Calculated properties

| Formula | Space group | System | Method | Remark | Result |
|---|---|---|---|---|---|
| gaseous Ir(acac)(chd) | - | name: (acetylacetonato)(1,3-cyclohexadiene)iridium | G0W0@ωB97X-D3(BJ)//ωB97X-D3(BJ) | not checked against measurements | binding energy of occupied level 31 (counted from the highest, with levels of like energy grouped) 31.3 eV |
| polar Pca2₁ phase of Hf₀.₇₅Zr₀.₂₅O₂ with 3.12 cat.% Ca and compensating vacancies on 1.56% of O sites | - | σ = 0, single SQS configuration, Hf₂₃Zr₈CaO₆₃ | r2SCAN+rVV10 | - | mean static permittivity (at fixed strain) 21.8; static permittivity along the long axis a (at fixed strain) 19.3; static permittivity along b (at fixed strain) 23.1; static permittivity along the polar axis c (at fixed strain) 23.1 |
| monoclinic zirconium oxide | - | nitrogen-for-oxygen substitution, O site type: 3 × Zr at mean 2.09 Å, spin polarization 0 μB at q = +5 and 1 μB at q = +4 | DD-r2SCAN | it has rearranged away from the named sites; such values missed their lab check | relaxation energy (charge +5, from the geometry of charge +4) 1.39 eV; Huang Rhys factor (charge +5, from the geometry of charge +4) 29; effective phonon energy (charge +5, along the +5/+4 configuration coordinate) 43 meV; relaxation energy (charge +4, from the geometry of charge +5) 1.47 eV; Huang Rhys factor (charge +4, from the geometry of charge +5) 29; effective phonon energy (charge +4, along the +5/+4 configuration coordinate) 46 meV |
| amorphous HfO₂ surface with 6.7 OH groups per nm² | - | band of the Hf-O stretch of OH bonded to two Hf (one mode per cell) at the reacting site after the step O-H* + HfCl4 → O-HfCl3* + HCl, cell area 1.2 nm² | rev-vdW-DF2 | not checked against measurements; one small patch, and a learned potential made the glass; the product may have lower forms; less sure, as it couples to atoms that were held | infrared intensity (per cell, field normal to the surface) 2.8 km/mol |
| 4H-silicon carbide | - | aluminum-chlorine pair (Al_Si–Cl_C), energetically preferred configuration in each charge state | HSE06 | not checked against measurements | transition level above the valence band top at a hydrostatic volume change of -1.5% (+1/0) 2.448 eV; transition level above the valence band top at a hydrostatic volume change of +1.5% (+1/0) 2.412 eV; transition level above the valence band top at -2% biaxial strain in the (001) plane (+1/0) 2.402 eV; transition level above the valence band top at +2% biaxial strain in the (001) plane (+1/0) 2.258 eV; transition level above the valence band top at -1% strain under uniaxial stress along [100] in the most favourable orientation (+1/0) 2.359 eV; transition level above the valence band top at +1% strain under uniaxial stress along [100] in the most favourable orientation (+1/0) 2.370 eV |
| a shorted capacitor of polar (Pca21) ZrO2 (001) between Mo(110) electrodes | - | 8 cation planes thick, bcc Mo strained to fit the film, abrupt single-domain model, polarization counted from cubic fluorite, with 1/2 O removed and 1/2 F added for each outermost cation at its top interface, polarized away from the top interface | r2SCAN+rVV10 | not checked against measurements | shift of the top interface's electron barrier from the stoichiometric interface's -0.02 eV |
| Si nitride Si-N bond cleavage by H₂F₃⁻ (Si(NHSiH₃)₂(NH₂)-NHSiH₃ cluster, aqueous phase) | - | 3 extra explicit H2O, [etchant] = 1 M, associative pathway | ωB97M-V/SMD//B3LYP-D4 | this method missed its lab check; probably overstates the barrier, as another protonated group would leave first; ωB97M-V's Si-N barriers are far below those from measured etch rates | Gibbs energy barrier at 25 °C (largest rise from the reactants or any minimum reached first) 39.9 kJ/mol; log10 of the Eyring rate per bond in s⁻¹ (25 °C, 1 mol/L of etchant) 5.8 |
| α-cristobalite SiO₂(101) slab bearing 4.9 single silanols (≡Si-OH) per square nanometer of surface | - | band of the skeletal bend at C bonded to three C and Hf (3 modes per cell) at the reacting site after the step O-H* + Hf(MeCp)2Me(OMe) → O-Hf(MeCp)2(OMe)* + CH4, cell area 1.6 nm² | r2SCAN+rVV10 | such values missed their lab check in r2SCAN+rVV10; the product may have lower forms | harmonic wavenumber of the band's lowest mode 630 cm-1; harmonic wavenumber of the band's highest mode 644 cm-1 |
| gaseous SiF3(OAc) | - | name: (acetato)trifluorosilane | binary-encounter-Bethe (BEB) theory on G0W0 levels//ωB97X-D3(BJ) | not checked against measurements | total electron-impact ionization cross section at 100 eV 12.6 Å²; total electron-impact ionization cross section at 200 eV 11.1 Å²; total electron-impact ionization cross section at 500 eV 7.13 Å²; total electron-impact ionization cross section at 1000 eV 4.48 Å² |
| reactant complex of the gas-phase ligand exchange TiCpCl3 + AlCl3 → TiCl4 + AlCpCl2 | - | multiplicity = 1 | ωB97X-D3(BJ) | - | entropy at 298 K and 1 bar relative to the separated reactants -181.8 J/(mol K); Cl-Al distance (additional bond between the two reactants) 2.32 Å; Cl-Al Mayer bond order (additional bond between the two reactants) 0.58; total Hirshfeld charge on the first reactant's atoms 0.31 e |
| hexagonal Ru (ruthenium metal) | P6₃/mmc | cleavage along a (0001) plane doped with Cu at Ru sites, Γ_Cu = 7.9 nm⁻² (1 per 2 primitive 2D cells), cell charge q = 0, cleaved between atomic planes spaced by 2.13 Å | PBEsol on rescaled r2SCAN geometries | not checked against measurements; may be of another magnetic state | change in the rigid work of separation per Cu atom (from the pure crystal's) -0.87 eV; peak traction (in rigid separation, estimated at r2SCAN's peak opening) 35.2 GPa; relative change in the peak traction (from the pure crystal's, estimated at r2SCAN's peak opening) -16.4 % |
| amorphous indium-zinc oxide (5:1 In:Zn) | - | O atom (bonded to 4 In at 2.07 to 2.33 Å), quenched, defect-free, sample ID 7 | HSE06 on r2SCAN geometries | such values missed their lab check; a learned potential made the glass | quadrupole coupling C_Q of ¹⁷O -3.65 MHz |
| CHCHCC adsorbed on Ir(100) | - | - | optB88-vdW//rev-vdW-DF2 | the same calculation in rev-vdW-DF2 missed its lab check | formation energy (against CH4(g) and H2(g)) 3.78 eV |
| H interstitial near the o-Hf₀.₅Zr₀.₅O₂(100)/a-Al₂O₃ interface | - | 1.4 Å into the orthorhombic Hf0.5Zr0.5O2 from interface 1, bonded to 1 O + 1 Zr at charge +1, bonded to 2 Hf + 1 Zr at charge -2 | HSE06 | one site in one model; the H stays a proton, with its electrons on the stack's own atoms | net spin moment (charge state 0) 1 μB; length of the H atom's shortest bond, to O (charge state 0) 0.997 Å; intrinsic atomic orbital (IAO) charge of the H atom (charge state 0) 0.34 e; largest Hirshfeld spin of one atom, on Zr (charge state 0) 0.28 μB |
| β-Ga2O3 | C2/m | Si on Ga's site next to Zn on Ga's site, charge +1, at a 4-fold site of Ga, C1 symmetry, local vibrational mode: the 2nd highest of 4, mainly a stretch of O-Si | r2SCAN | its lab check passed, but had no case like this | isotope shift of the harmonic wavenumber (³⁰Si in place of ²⁸Si at the defect's Si) -10.0 cm-1; isotope shift of the harmonic wavenumber (¹⁸O in place of ¹⁶O at an O 1.65 Å from the defect's Si) -13.7 cm-1 |
| germanium at the Σ5 (001) twist grain boundary in face-centered cubic rhodium | - | 0.72 nm² per solute atom | PBEsol | only its sign in r2SCAN was checked against measurements | Rice-Wang change in the work of separation per solute atom (negative if embrittling) (solute at its most stable site on either fracture surface) -0.61 eV |
| amorphous indium-gallium oxide (1:1 In:Ga) | - | O atom (bonded to 2 Ga; 3.19 Å from the defect) at interstitial H (charge -1; as a hydroxyl; nearest metals Ga at 2.6 Å, In at 2.6 Å, In at 2.6 Å, Ga at 3.1 Å and In at 3.2 Å) | LAK on r2SCAN geometries | such values missed their lab check; a learned potential made the glass; it may ionize in a larger cell; metals trap two of the electrons, and in HSE06 such forms are almost never as stable as charge +1; includes a lasting rearrangement of the glass | quadrupole coupling C_Q of ¹⁷O -4.48 MHz |
| unsupported (111) nanosheet comprising 6 cationic layers of orthorhombic Pca21-ZrO₂ | - | polarization along c, 1×2 surface cell, positive and negative polar surfaces bearing 2 OH⁻ and 2 H⁺ respectively, La-doped (2 on Zr sites, with 1 O vacancy, per 92 Å² cell), dopants in the surface cation layer on the positive side | r2SCAN on r2SCAN+rVV10 geometries | the same calculation in r2SCAN+rVV10 missed its lab check | segregation energy from the film's middle (negative if favorable) -2.026 eV per La |
| bare AlN(10-10) | - | band of the C-H stretch of CH3 bonded to N (the 5th highest in wavenumber of 6 such; one mode per cell) at the reacting site after the step Hf(NMe2)4 → Hf(NMe2)3* + NMe2*, 0.9 nm² cell | rev-vdW-DF2 | not checked against measurements; the product may have lower forms | infrared intensity (per cell, field normal to the surface) 0.9 km/mol |
| otherwise H-covered Si(110) | - | band of the antisymmetric C-H stretch of CH3 bonded to Si (2 modes per cell) at the reacting site after the step SiH3CH3(g) → SiH2CH3* + H* (at two bonded surface atoms (bare Ge and bare Ge)), 1.3 nm² cell | PBEsol | the product may have lower forms | harmonic wavenumber (intensity-weighted mean) 3042 cm-1 |
| F-doped 2H-MoSe₂ (P63/mmc) with 1% of Se sites substituted (3.2×10²⁰ cm⁻³) | - | bulk vdW solid, neutral dopant array, undoped-host lattice parameters from r2SCAN+rVV10, site point group m, SOC off | LAK on r2SCAN+rVV10 geometries | not checked against measurements; another form is close in energy, and other methods may prefer it | band velocity relative to the undoped band's (corrected for the array's band folding, conduction band, at the level that one electron per dopant would reach) 0.95; spectral weight kept by the unfolded band (conduction band, at the level that one electron per dopant would reach) 95 %; share of the band on F (conduction band, at the level that one electron per dopant would reach) 0.3 %; share of the band on the replaced atom before doping (conduction band, at the level that one electron per dopant would reach) 0.2 % |
| 1T-HfS2 | P-3m1 | interstitial Fe | HSE06 | a lower state may be missing; this method missed its lab check on levels | emission width at 300 K (hole capture at charge +1) 0.32 eV |
| clean GaAs(110) surface under −1.5% in-plane strain | - | reaction PH3(g) → PH2* + H* (dissociative adsorption; PH2 goes to the Ga atom and H to the As atom) at two bonded surface atoms (bare Ga and bare As), 1.31 nm² surface cell | transition-state theory on rev-vdW-DF2//r2SCAN+rVV10 | r2SCAN+rVV10 missed its lab check on barriers | log10 of the rate of crossing the barrier in s⁻¹ (from the gas at 1 Torr, per free site, 400 °C) -3.1; log10 of the rate of crossing the barrier in s⁻¹ (from the gas at 1 Torr, per free site, 550 °C) -2.1; log10 of the rate of crossing the barrier in s⁻¹ (from the gas at 1 Torr, per free site, 700 °C) -1.3; log10 of the rate constant of crossing the barrier in s⁻¹ (from the adsorbed state, 400 °C) 2.8; log10 of the rate constant of crossing the barrier in s⁻¹ (from the adsorbed state, 550 °C) 4.5; log10 of the rate constant of crossing the barrier in s⁻¹ (from the adsorbed state, 700 °C) 5.8 |
| F-terminated bixbyite Y₂O₃(111) (9.3 F nm⁻²) | - | etch step HBr(g) → Br (on 1 Y) + H (on 1 O) (HBr splitting its H-Br bond, starting over Y and O), 1.94 nm² surface cell | r2SCAN+rVV10 | not checked against measurements; no saddle was found; the surface has many forms, and lower ones may exist | activation barrier (from the start of the path) 0.00 eV |
| amorphous In₂O₃ | - | O atom (bonded to 4 In; 3.75 Å from the defect) at interstitial H (charge +1; as a hydroxyl; nearest metals In at 2.5 Å, In at 2.6 Å, In at 2.7 Å, In at 2.8 Å and In at 2.9 Å) | HSE06 on r2SCAN geometries | such values missed their lab check; a learned potential made the glass | quadrupole coupling C_Q of ¹⁷O 3.57 MHz |
| an extra Ga atom in amorphous Ta3N5 | - | charge +3, mean over cells | r2SCAN | a learned potential made the glass | Bader charge of Ga (at the transition state of migration) 1.61 e; net spin moment (at the transition state of migration) 0.0 μB; distance from Ga to its nearest atom (at the transition state of migration) 1.85 Å; strain energy of the glass (at the transition state of migration) 4.54 eV |
| θ-aluminium oxide | C2/m | hafnium-vacancy pair (Hf_Al–Va_Al), charge +1, spin 3/2, on the Al site with 4 O at a mean 1.77 Å and the Al site with 4 O at a mean 1.77 Å, about Cs symmetry, nucleus: O with 2 Al at 1.80 to 1.89 Å, with the most spin, mean of 2 alike | HSE06 | the ground state is unsure | principal ¹⁷O hyperfine value (smallest in size) 24.9 MHz; principal ¹⁷O hyperfine value (middle in size) 25.0 MHz; principal ¹⁷O hyperfine value (largest in size) -102 MHz; core-polarization part of the isotropic ¹⁷O hyperfine coupling 35.6 MHz |
| Al–ligand bond scission in Al(CH₃CH(CH₂)CH₃)Cl* yielding AlCl* and CH₃CH(CH₂)CH₃* on the Al/Ru-terminated (110) surface of RuAl | - | - | optB88-vdW//rev-vdW-DF2 | this method puts whole depositions too far uphill | reaction energy (each species adsorbed separately) -0.03 eV |
| Ti(NMe2)4 adsorbed on Ge(100)-(2×1), with one H on each dimer atom | - | not dissociated, surface concentration 0.78E14 cm-2 | ωB97M-V//r2SCAN+rVV10 | not checked against measurements | adsorption energy (negative if bound) -0.76 eV |
| insertion channel of the gas-phase SiF₂ + SiF₄ reaction leading to SiF₃SiF₃ | - | - | ωB97X-D3(BJ) | - | activation entropy at 298 K and 1 bar (from separated reactants, singlet path) -150.2 J/(mol K); zero-point contribution to the activation enthalpy (from separated reactants, singlet path) 2.5 kJ/mol |
| a-In–Ga–Zn–O with cation ratio In:Ga:Zn = 1:4:1 | - | 11 non-hydroxyl O atoms (those within 4 Å of the defect) at interstitial H (charge +1; as a hydroxyl; nearest metals Ga at 2.4 Å, Ga at 2.6 Å, In at 2.6 Å, Zn at 2.8 Å and In at 3.3 Å) | r2SCAN | not checked against measurements; a learned potential made the glass; includes a lasting rearrangement of the glass; without the cell's charged background, about 0.2 eV higher per unit of positive charge | mean initial-state O 1s binding-energy shift (relative to the same atoms without the defect) 0.09 eV |
| SrF2 | Fm-3m | (110) surface, fluorite-type structure, 16.4 Å slab, with a stepped cut in a cell of 4.09 × 11.58 Å, for the F atom 2.05 Å below the outermost atom | r2SCAN | - | Bader charge -0.85 e; shortest F-Sr distance 2.378 Å |